DFT results

Compound & System & Theory & Si–O(carboxyl) Wiberg bond index \\
\hline
aqueous [Si(C2O4)3]²⁻ & octahedral, singlet, ligand bound by 6 carboxyl O; ligand, in any protonation state: oxalate & ωB97M-V/SMD//B3LYP-D4 with no outer waters & 0.49 \\